First-principles data

Ga₃AlB₃N₇ (No. 160) / DFT-PBEsol / C13: 109.8 GPa / C33: 621.7 GPa / C44: 116.2 GPa / isotropic Poisson ratio (VRH): 0.289 / empirically estimated Vickers hardness: 17.58 GPa / polycrystalline longitudinal elastic wave velocity vl: 8.933 km s⁻¹
ordered In₀.₂Al₀.₈N (No. 166) / DFT-PBEsol / C13: 76.69 GPa / C33: 585.3 GPa / C44: 157.3 GPa / isotropic Poisson ratio (VRH): 0.205 / polycrystalline longitudinal elastic wave velocity vl: 9.491 km s⁻¹ / shear sound speed (polycrystalline): 5.781 km s⁻¹
ZrSiC2 (P63mc) / DFT-PBEsol / C13: 125.0 GPa / C33: 253.7 GPa / C44: 17.12 GPa / isotropic Poisson ratio (VRH): 0.379
Ba₄BiTe₂I (No. 139) / DFT-PBEsol / C13: 7.27 GPa / C33: 63.06 GPa / C44: 9.09 GPa / isotropic Poisson ratio (VRH): 0.265 / polycrystalline longitudinal elastic wave velocity vl: 2.966 km s⁻¹ / shear sound speed (polycrystalline): 1.676 km s⁻¹
CsGeH₃ (No. 160) / DFT-r2SCAN / C13: 6.36 GPa / C33: 26.93 GPa / C44: 3.14 GPa / isotropic Poisson ratio (VRH): 0.359 / polycrystalline longitudinal elastic wave velocity vl: 2.136 km s⁻¹ / shear sound speed (polycrystalline): 1.003 km s⁻¹
ordered Ga₀.₄Al₀.₆N (No. 160) / DFT-PBEsol / C13: 84.38 GPa / C33: 420.0 GPa / C44: 97.07 GPa / isotropic Poisson ratio (VRH): 0.258 / empirically estimated Vickers hardness: 17.12 GPa / polycrystalline longitudinal elastic wave velocity vl: 8.842 km s⁻¹
RbInF₂Cl₂ (No. 123) / DFT-PBEsol / C13: 17.69 GPa / C33: 65.66 GPa / C44: 9.82 GPa / median energy of optical transitions: 9.807 eV / isotropic Poisson ratio (VRH): 0.305 / polycrystalline longitudinal elastic wave velocity vl: 4.308 km s⁻¹
ordered Ge₁.₅Sn₀.₅O₃ (No. 148) / DFT-PBEsol / C13: 37.05 GPa / C33: 174.9 GPa / C44: 64.22 GPa / isotropic Poisson ratio (VRH): 0.227 / polycrystalline longitudinal elastic wave velocity vl: 5.924 km s⁻¹ / shear sound speed (polycrystalline): 3.519 km s⁻¹
MoRh₂Zn (No. 123) / DFT-HSE06 / C13: 178.6 GPa / C33: 303.8 GPa / C44: 145.1 GPa / isotropic Poisson ratio (VRH): 0.285 / polycrystalline longitudinal elastic wave velocity vl: 5.952 km s⁻¹ / shear sound speed (polycrystalline): 3.265 km s⁻¹
BeHgS₂ (No. 115) / DFT (LDA) / C13: 70.41 GPa / C33: 127.1 GPa / C44: 42.09 GPa / isotropic Poisson ratio (VRH): 0.327 / polycrystalline longitudinal elastic wave velocity vl: 4.521 km s⁻¹ / shear sound speed (polycrystalline): 2.295 km s⁻¹
Ti₃Si₅C₈ (No. 156) / DFT-PBEsol / C13: 105.8 GPa / C33: 366.2 GPa / C44: 40.77 GPa / isotropic Poisson ratio (VRH): 0.317 / polycrystalline longitudinal elastic wave velocity vl: 9.354 km s⁻¹ / shear sound speed (polycrystalline): 4.846 km s⁻¹
PbAg2S2 (P-3m1) / DFT-r2SCAN / C13: 50.55 GPa / C33: 93.70 GPa / C44: 25.29 GPa / isotropic Poisson ratio (VRH): 0.351 / polycrystalline longitudinal elastic wave velocity vl: 3.591 km s⁻¹ / shear sound speed (polycrystalline): 1.721 km s⁻¹